Compound; Symmetry; Case; Theory; Volume [Å³ per atom]
HfPd2In; P4/mmm; -0.8% biaxial strain in the (001) plane; PBEsol; 17.6